First-principles data

O1-nickel dioxide, initial space group C2/m by RPA@r2SCAN => energy relative to the P-3m1 phase -0.08 meV per atom